Compound; Case; Method; Remark; Result
Mn-doped monoclinic ZrO2 (P21/c) with Mn on 6.25% of cation sites and charge-compensating vacancies on 3.12% of O sites; zero pressure, one Zr30Mn2O62 SQS; hybrid DFT (HSE06); -; "average clamped static dielectric constant 19.0; smallest principal component of the clamped static dielectric tensor 16.4; intermediate principal static κ at fixed strain 19.8; highest principal static relative permittivity at constant strain 20.8"
tetragonal (P42/nmc) HfO2:Ta,N with Ta at a cation-site fraction of 12.5% and N at an anion-site fraction of 6.25%; zero pressure, one Hf28Ta4O60N4 SQS; DFT (LDA); "the same calculation in r2SCAN+rVV10 missed its lab check; the tetragonal cell is distorted, and is tetragonal only on average"; "average clamped static dielectric constant 28.4; smallest principal component of the clamped static dielectric tensor 21.3; intermediate principal static κ at fixed strain 30.7; highest principal static relative permittivity at constant strain 33.1"
polar orthorhombic (Pca21) HfO2 with In on 6.25% of the cation sites and compensating vacancies on 1.56% of the O sites; (111) film at +2% biaxial strain, one quasi-random Hf30In2O63 cell; DFT (r2SCAN); not checked against measurements; "average clamped static dielectric constant 24.2; static dielectric constant normal to the film at fixed strain 22.0; mean optical dielectric constant 4.66; εaa(0) at fixed strain, a being the long axis 20.1; strain-clamped static dielectric constant εbb 26.1; polar-axis (c) static dielectric constant, strain-clamped 26.4"
polar orthorhombic (Pca21) ZrO2 with La on 6.25% of the cation sites and compensating vacancies on 1.56% of the O sites; (001) film at 0% biaxial strain, one quasi-random Zr30La2O63 cell; r2SCAN+rVV10; not checked against measurements; "average clamped static dielectric constant 26.2; static dielectric constant normal to the film at fixed strain 28.9; mean optical dielectric constant 5.01; εaa(0) at fixed strain, a being the long axis 22.4; strain-clamped static dielectric constant εbb 27.2; polar-axis (c) static dielectric constant, strain-clamped 28.9"
t-Hf0.5Zr0.5O2:Y (P42/nmc) with 6.25% Y on the cation sublattice and 1.56% charge-compensating V_O on the O sublattice; epitaxially strained to the (001) plane of the polar phase at -1% biaxial strain, in its own lowest-energy orientation, single Hf15Zr15Y2O63 SQS; DFT (r2SCAN); the same calculation in r2SCAN+rVV10 missed its lab check; "average clamped static dielectric constant 57.6; strain-clamped static relative permittivity normal to the film, fourfold axis perpendicular to the film normal 82.0; smallest principal component of the clamped static dielectric tensor 20.1; intermediate principal static κ at fixed strain 59.5; highest principal static relative permittivity at constant strain 93.1"
TiO2 in the rutile structure; C2/m film in (111) orientation, strained toward RuO2 by 50% of the lattice mismatch, ideal rutile axes labeled so that a ≤ b, one domain, fixed lattice vectors, T = 0 K; DFT (LDA); "the same calculation in r2SCAN+rVV10 missed its lab check; its symmetry isn't settled; undoped rutile TiO2 comes out much too soft"; "average static dielectric constant 269; out-of-plane ε(0) 310; static dielectric constant along a 214; total (electronic + ionic) dielectric constant along b 214; static permittivity εc 377"
rutile TiO2 with 2 Al for Ti and 1 O vacancy in 16 formula units; lowest arrangement found, (110) film at +1% biaxial strain, space group Cm, the ideal rutile cell's axes a ≤ b, single domain at 0 K and fixed strain; r2SCAN+rVV10 with PBEsol's Born charges and ε∞; "this method missed its lab check; the rutile cell can't hold a distortion that may lower it; for one orientation of the dopants; the cell is polar, so this may be a frozen ferroelectric's response; undoped rutile TiO2 comes out much too soft"; "average static dielectric constant 135; out-of-plane ε(0) 72.0; static dielectric constant along a 92.4; total (electronic + ionic) dielectric constant along b 92.4; static permittivity εc 220"
t-Hf0.75Zr0.25O2:La (P42/nmc) with 6.25% La on the cation sublattice and 1.56% charge-compensating V_O on the O sublattice; zero pressure, one Hf23Zr7La2O63 SQS; DFT-PBEsol; "the same calculation in r2SCAN+rVV10 missed its lab check; the tetragonal cell is distorted, and is tetragonal only on average; the cell is held, and may deform if free; linear only in small fields"; "average clamped static dielectric constant 38.8; smallest principal component of the clamped static dielectric tensor 26.0; intermediate principal static κ at fixed strain 36.0; highest principal static relative permittivity at constant strain 54.4"
La,Nb-codoped polar orthorhombic ZrO2 (Pca2₁) with 3.12% La and 3.12% Nb on the cation sites; zero pressure, one Zr30LaNbO64 SQS; DFT-PBEsol; -; "average clamped static dielectric constant 27.6; εaa(0) at fixed strain, a being the long axis 23.5; strain-clamped static dielectric constant εbb 30.4; polar-axis (c) static dielectric constant, strain-clamped 29.0"
anatase TiO2 with 2 La for Ti and 1 W for Ti in 8 formula units; lowest arrangement found, stress-free, space group P1, the ideal anatase cell's axes a ≤ b, single domain at 0 K and fixed strain; r2SCAN+rVV10 with PBEsol's Born charges and ε∞; "this method missed its lab check; the anatase cell is probably only metastable; the anatase cell is partly reconstructed"; "average static dielectric constant 28.0; static dielectric constant along a 41.7; total (electronic + ionic) dielectric constant along b 26.1; static permittivity εc 16.3"
polar orthorhombic (Pca21) ZrO2 with Gd on 6.25% of the cation sites, Si on 3.12% of the cation sites and compensating vacancies on 1.56% of the O sites; stress-free, one quasi-random Zr29Gd2SiO63 cell; DFT (LDA); -; "average clamped static dielectric constant 27.5; εaa(0) at fixed strain, a being the long axis 21.7; strain-clamped static dielectric constant εbb 27.8; polar-axis (c) static dielectric constant, strain-clamped 32.9"
polar Pca2₁ phase of ZrO2 with 3.12 cat.% Sn; zero pressure, one Zr31SnO64 SQS; hybrid DFT (HSE06); -; "average clamped static dielectric constant 24.8; εaa(0) at fixed strain, a being the long axis 20.6; strain-clamped static dielectric constant εbb 26.7; polar-axis (c) static dielectric constant, strain-clamped 27.1"